{"compound": "CSi₅N₈", "space_group": "I-4, no. 82", "system": "-1% strain applied along the [001] axis", "method": "HSE06@PBE", "theoretical electronic band gap [eV]": 3.69}
{"compound": "Ba2ZrPbO6", "space_group": "P4/mmm", "system": "-1.5% uniaxial strain along [001]", "method": "PBE0@PBE", "theoretical electronic band gap [eV]": 2.70}